Task: estimate the SevenNet-l3i5 (machine-learned potential) result for ZrMo₃Se₈ (space group R3̄m) (remark: doubtful: it includes the strain energy of another functional's geometry).
Answer: formation energy -0.67 eV/atom

Task: estimate the r2SCAN+rVV10 result for Fe2Pd3Ni3 (space group Pmmm) (remark: without LO-TO splitting).
Answer: highest zone-center phonon frequency 260 cm-1

Task: estimate the DFT-r2SCAN result for InGa3As3Sb (space group R3m).
Answer: volume 25.7 Å³/atom

Task: estimate the r2SCAN+rVV10 result for SnPtSSe₃ (space group Pm).
Answer: formation energy -0.48 eV/atom

Q: What does DFT-r2SCAN give for Ta₂Co₂AlAs (space group I4̄2d) (cell parameters taken from Ta₂Co₂AlSb)?
A: The computed band gap is 1.02 eV.

Task: estimate the DFT-r2SCAN result for BeMnS2 (space group I-42d) (at 4.5 GPa).
Answer: net magnetic moment 0.00 μB/atom

Q: What does GFN1-xTB (tight binding) give for Mo3PtS7Te (space group Pm) (-2.4% uniaxial strain along [100]) (remark: doubtful: it relaxed to a cell whose proportions differ from the given one's by over 8%)?
A: The energy relative to the unstrained cell is 3.640 meV/atom and the uniaxial stress, positive in tension is -2.595 GPa.

Task: estimate the DFT-PBEsol result for Rb₄ZnCdSiSn (space group Cm).
Answer: volume 36.6 Å³/atom

Q: What does DFT-HSE06 give for BaHfBi2O8 (space group C2/m)?
A: The density is 7.453 g/cm³, the mean distance to the nearest neighbour is 2.070 Å, the lattice constant a is 8.094 Å, the lattice constant b is 6.593 Å, the lattice constant c is 7.376 Å and the β of the conventional cell is 102.7 °.

Task: estimate the DFT (LDA) result for Li₇Au₂ (space group P3̄1m).
Answer: density of states within about 0.2 eV of the Fermi level 0.330 states/eV per atom

Task: estimate the DFT-r2SCAN result for ordered Ti₅Ta₀.₅Nb₀.₅ (space group C2/m).
Answer: lattice constant a 8.167 Å, lattice constant b 8.189 Å, lattice constant c 6.586 Å, density 5.966 g/cm³, mean distance to the nearest neighbour 2.878 Å and β of the conventional cell 108.0 °

Task: estimate the DFT-PBEsol result for CsScZnF₆ (space group P312).
Answer: formation energy -3.18 eV/atom